InB3As4 (space group R3m, rhombohedral), at 10 GPa | HSE12 | volume 15.1 Å³ per atom